First-principles data

[GGA-PBEsol] (101) surface of α-cristobalite SiO2 with 4.9 Q³ silanols/nm², band of the wag of NH2 bonded to Mo (one mode per cell) at the reacting site after the step O-MoOCl3* + NH3 → O-MoOCl2(NH2)* + HCl (earlier: MoOCl4 binds at O-H and loses Cl as HCl), 1.6 nm² surface cell (remark: not checked against measurements; the product may have lower forms): per-cell infrared absorption intensity for light polarized normal to the surface = 1.6 km/mol